| Compound | System | Method | Mean bond length from Zr to the ligand's sulfuryl O [Å] | Average Zr–O(hydroxide) bond length [Å] | Mean zirconium–oxygen distance for inner-sphere water ligands [Å] | Number of hydrogen bonds donated to outer-sphere water molecules | no. of H-bonds accepted from outer H₂O |
|---|---|---|---|---|---|---|---|
| [Zr(CH3O3S)(OH)3(H2O)2]⁰(aq) | octahedral, singlet, ligand bound by 1 sulfuryl O; ligand, in any protonation state: methanesulfonate | B3LYP-D4/C-PCM with 12 explicit outer waters | 2.231 | 1.999 | 2.309 | 5 | 5 |